Calculated properties

Crystal; Space group; System; Functional; Remark; Result
GaSi3C3N; Pm; electrons; r2SCAN with spin–orbit coupling; -; "thermoelectric power (TEP) at 600 K with doping of 1e+18 per cubic centimetre -534 μV K⁻¹; thermoelectric power (TEP) at 600 K with doping of 1e+19 per cubic centimetre -337 μV K⁻¹; thermoelectric power (TEP) at 600 K with doping of 1e+20 per cubic centimetre -156 μV K⁻¹; thermoelectric power (TEP) at 600 K with doping of 1e+21 per cubic centimetre -69 μV K⁻¹"
La7Mo7O30; No. 148; -; r2SCAN+U; without LO-TO splitting; maximum zone-center phonon frequency (no LO-TO splitting) 877 cm^-1
TlPt2S3; P-3m1; holes; HSE06 with spin–orbit coupling; -; "thermoelectric power (TEP) at 900 K with doping of 1e+18 per cubic centimetre 724 μV K⁻¹; thermoelectric power (TEP) at 900 K with doping of 1e+19 per cubic centimetre 528 μV K⁻¹; thermoelectric power (TEP) at 900 K with doping of 1e+20 per cubic centimetre 332 μV K⁻¹; thermoelectric power (TEP) at 900 K with doping of 1e+21 per cubic centimetre 144 μV K⁻¹"
La3SnO; Pm-3m; -; r2SCAN; -; "intraband plasma frequency Ω_p 4.7 eV; root mean square electron velocity on the Fermi surface 0.50 ×10⁶ m/s; N_↑(E_F) + N_↓(E_F) 0.89 per eV per atom; electron–phonon coupling constant λ 0.77; electron–phonon transport coupling constant λ_tr 0.82; λ_tr-weighted median phonon energy 11 meV"
Bi2NiGaO6; No. 146; -; r2SCAN+U and HSE06; -; static k value 30.2
Heusler MgNi2Sn; -; -; r2SCAN; -; phonon energy at 50% accumulation of the 77 K electrical resistivity 12 meV
Ca2BiH; No. 129; 300 K; r2SCAN; -; "median mean free path of heat-carrying phonons 18 nm; median group velocity of heat-carrying phonons 2.1 km/s; median heat-carrier lifetime 9.1 ps"
RbGd2CuSe4; No. 63; 600 K; r2SCAN+rVV10; -; "lattice thermal conductivity along the a axis within a single 100 nm grain 1.3 W/(m K); intragranular κ_lat along the b axis (grain size 100 nm) 0.67 W/(m K); grain-interior phonon thermal conductivity parallel to c at 100 nm grain size 0.75 W/(m K)"
olivine lithium magnesium orthophosphate; -; -; r2SCAN; -; "average on-site force constant of Li 53 N/m; average on-site force constant of Mg 162 N/m; average on-site force constant of P 1049 N/m; average on-site force constant of O 347 N/m"
TeSe3O; No. 1; -; r2SCAN with spin–orbit coupling; The undoped crystal's own electrons and holes change the coefficient by 10 μV/K or more up to 10¹⁸ per cm³ at 900 K, and the second set's often at heavier doping and lower temperature too. Those values hang on the gap, and on giving electrons and holes the same relaxation time. r2SCAN usually makes a gap too narrow. HSE06 gives these bands a gap of 1.97 eV; "S (undoped, highest-σ direction, 900 K) -510 μV K⁻¹; intrinsic Seebeck coefficient along the second most conductive axis at 900 K 231 μV K⁻¹; Seebeck coeff. (intrinsic, 3rd most conductive direction, 900 K) -147 μV K⁻¹"
LaAg3S3; No. 148; -; r2SCAN; -; static k value 15.0
ordered PtSe1.5S0.5; No. 164; -; r2SCAN+rVV10; -; "shortest Pt–S bond length 2.40 angstrom; shortest Pt–Se bond length 2.50 angstrom"
Mg2VN3; No. 36; -; r2SCAN; -; "rms atomic displacement of magnesium per Cartesian direction at 0 K 0.052 angstrom; rms atomic displacement of vanadium per Cartesian direction at 0 K 0.036 angstrom; rms atomic displacement of nitrogen per Cartesian direction at 0 K 0.054 angstrom"
BiFe2ScO6; No. 146; -; r2SCAN+U; -; "root mean square atomic displacement (O, ∥ c, 298 K) 0.085 angstrom; root-mean-square displacement of oxygen perpendicular to the c axis at 298 K 0.078 angstrom"
BaSrAs2; P-62m; -; r2SCAN+rVV10 and r2SCAN; -; "Fröhlich coupling constant α for electrons 0.910; polaron binding energy for electrons 19 meV; polaron mass for electrons 0.36 m₀; hole Fröhlich coupling constant 1.21; stabilisation energy of the hole polaron 25 meV; polaron-renormalised hole mass 0.88 m₀"
MgSiO3; Pbca; electrons; r2SCAN with spin–orbit coupling; -; "thermoelectric power (TEP) at 300 K with doping of 1e+18 per cubic centimetre -387 μV K⁻¹; thermoelectric power (TEP) at 300 K with doping of 1e+19 per cubic centimetre -199 μV K⁻¹; thermoelectric power (TEP) at 300 K with doping of 1e+20 per cubic centimetre -62 μV K⁻¹"
Sr3Ti2MoO9; No. 12; -; r2SCAN+U; has imaginary modes; "most negative phonon frequency -105 cm^-1; phonon cutoff frequency 831 cm^-1"
Ga2TeS2; No. 109; -; r2SCAN+rVV10 and r2SCAN; -; "wavenumber of the most intense infrared band 271 cm^-1; integrated intensity of the strongest infrared absorption band 681 km/mol; combined IR intensity of all vibrational modes 1239 km/mol; frequency of the highest polar LO mode 374 cm^-1"
rubidium tetraperoxoniobate; No. 121; -; r2SCAN; signs depend on the cell's orientation; "r63 Pockels coefficient 1.83 pm/V; r41 Pockels coefficient 0.39 pm/V"
Ba2TeSe5; Cm; -; HSE06 with spin–orbit coupling; -; "Seebeck coefficient α at 600 K without doping -76 μV K⁻¹; Seebeck coefficient α at 900 K without doping -123 μV K⁻¹"
Ag2HgSnTeSe3; No. 8; -; r2SCAN with spin–orbit coupling; The undoped crystal's own electrons and holes change the coefficient by 10 μV/K or more up to 10¹⁹ per cm³ at 300 K, up to 10²⁰ at 600 K and up to 10²⁰ at 900 K, and the second set's often at heavier doping and lower temperature too. Those values, of which some even have their sign reversed, hang on the gap, and on giving electrons and holes the same relaxation time. r2SCAN can close a real gap. HSE06 gives these bands a gap of 0.23 eV; "Seebeck coeff. (intrinsic, 3rd most conductive direction, 300 K) -113 μV K⁻¹; Seebeck coeff. (intrinsic, 3rd most conductive direction, 600 K) -117 μV K⁻¹; Seebeck coeff. (intrinsic, 3rd most conductive direction, 900 K) -121 μV K⁻¹"
AgMgGaSe3; No. 8; -; r2SCAN+rVV10; -; specific heat at constant volume at 298 K 0.321 kJ/(kg K)
Cu3TaSe2S2; No. 35; -; r2SCAN; -; "longitudinal e_max 0.15 C/m2; maximum longitudinal piezoelectric coefficient d_33* 3.5 pC/N; maximum shear piezoelectric coefficient d 6.4 pC/N; abs(d_h) 0.7 pC/N; effective g_33 along the optimum direction 60.4 mV m/N; highest thickness coupling coefficient k_t² 0.6 %"
CaYAl3O7; No. 4; -; r2SCAN; -; "ε_∞ 3.07; phonon contribution to the static permittivity 9.40; real part of the refractive index 1.75; Δn 0.011; below-bandgap Fresnel reflectance 0.075; electronic polarisability 14.5 Å³ per formula unit"